| Compound | Symmetry | Functional | Remark | Energy relative to the I41/acd structure [meV/atom] |
|---|---|---|---|---|
| disodium acetylide | P-6m2 | LAK | doubtful: it includes the strain energy of another functional's geometry | 2304 |